DFT results

PBE with harmonic transition-state theory and trapping gives H in vacancy-containing Pd (c_vac = 200 ppm) subjected to +0.6 GPa at 25 °C (remark: positive pressure is hydrostatic tension) a log10 of the permeability in mol/(m s Pa^½) of -7.905.